Task: estimate the PBEsol result for cubic MgTe [Fm-3m, No. 225].
Answer: bulk modulus B0 50 GPa

Task: estimate the SevenNet-l3i5 (machine-learned potential) result for trigonal In2Ga3AlSb6 [P3m1, No. 156].
Answer: bulk modulus B0 32 GPa

Q: What does MACE-MPA-0 (machine-learned potential) give for cubic Cd2SnO4 [Fd-3m, No. 227]?
A: The bulk modulus B0 is 113 GPa.

Task: estimate the MACE-MPA-0+D3(BJ) (machine-learned potential) result for CaPb2Ti3O9 [P4mm].
Answer: bulk modulus B0 95 GPa

Task: estimate the SevenNet-0+D3(BJ) (machine-learned potential) result for cubic SnSiO4 [F-43m, No. 216].
Answer: bulk modulus B0 104 GPa

Task: estimate the PBEsol result for zinc-blende TiN.
Answer: bulk modulus B0 216 GPa
Experiment gives TiN (Fm-3m) a bulk modulus of 292 GPa.

Q: What does PBEsol give for hexagonal In2GaAlSe6 [P-6m2, No. 187]?
A: The bulk modulus B0 is 64 GPa.

Q: What does SevenNet-l3i5 (machine-learned potential) give for NaEuCd2 [P4/mmm]?
A: The bulk modulus B0 is 15 GPa.

Task: estimate the MACE-MPA-0 (machine-learned potential) result for orthorhombic VNb2CN2 [Immm, No. 71].
Answer: bulk modulus B0 246 GPa

Q: What does MACE-MPA-0 (machine-learned potential) give for tetragonal MnCoPd3Ni3 [P-4m2, No. 115] (remark: not the ground state)?
A: The bulk modulus B0 is 170 GPa.

Task: estimate the PET-OMAD-S+D3(BJ) (machine-learned potential) result for monoclinic Al6P4SbAs [Cm, No. 8].
Answer: bulk modulus B0 79 GPa

Q: What does LDA give for rhombohedral Li2TaSbO6 [R3, No. 146]?
A: The bulk modulus B0 is 150 GPa.

Q: What does PET-MAD-S 1.6 (machine-learned potential) give for monoclinic Sc2AlN3 [C2/m, No. 12]?
A: The bulk modulus B0 is 207 GPa.

Task: estimate the SevenNet-l3i5+D3(BJ) (machine-learned potential) result for rhombohedral ScGa2AlO6 [R3, No. 146].
Answer: bulk modulus B0 200 GPa

Q: What does PET-OMAD-S (machine-learned potential) give for orthorhombic WAsBi [Pmn2_1, No. 31]?
A: The bulk modulus B0 is 110 GPa.

Q: What does MACE-MPA-0 (machine-learned potential) give for C [Fd-3m]?
A: The bulk modulus B0 is 359 GPa.
In the lab, it shows a bulk modulus of 420 GPa (diamond, single crystal).

Task: estimate the PET-OMAD-S (machine-learned potential) result for monoclinic InYAlN3 [Cm, No. 8].
Answer: bulk modulus B0 133 GPa

Task: estimate the EAM (force field) result for Co2NiCu [I4/mmm].
Answer: bulk modulus B0 168 GPa

Task: estimate the PET-OMat-S (machine-learned potential) result for trigonal InGaBi2 [P3m1, No. 156].
Answer: bulk modulus B0 32 GPa

Q: What does EAM (force field) give for orthorhombic Fe2CoNi [Cmmm, No. 65]?
A: The bulk modulus B0 is 141 GPa.

Task: estimate the MACE-MPA-0 (machine-learned potential) result for trigonal ScLuO3 [P-3m1, No. 164].
Answer: bulk modulus B0 161 GPa

Q: What does r²SCAN give for fluorite-type CoSi2?
A: The bulk modulus B0 is 197 GPa.
Measurements on CoSi2 (Fm-3m) find a bulk modulus of 158 GPa (298 K, 660 A film on Si(100), from fitted C11 and C12, Brillouin scattering).

Task: estimate the PET-OMat-S (machine-learned potential) result for monoclinic Sn2HfGeN4 [Cm, No. 8].
Answer: bulk modulus B0 83 GPa

Q: What does SevenNet-l3i5+D3(BJ) (machine-learned potential) give for trigonal Ga4TeSeS2 [P3m1, No. 156]?
A: The bulk modulus B0 is 28 GPa.